Calculated properties

1. β-Si3N4 (No. 176), Cr(Si) center, net charge -2, S = 2 spin state, roughly Cs-symmetric: PBEsol on HSE06 geometries total chromium spin population 3.30 electrons, total nitrogen spin population 0.44 electrons, total silicon spin population 0.26 electrons
2. low quartz (SiO2), Cr(Si) center, -2 charge state, S = 2, near-C2 symmetry: PBEsol on HSE06 geometries total chromium spin population 3.57 electrons, total oxygen spin population 0.39 electrons, total silicon spin population 0.04 electrons
3. monoclinic HfO2 (No. 14), Cr(Hf) center, charge state -1, total spin 3/2, approximate point group C1: r2SCAN on HSE06 geometries total chromium spin population 2.85 electrons, total hafnium spin population 0.03 electrons, total oxygen spin population 0.12 electrons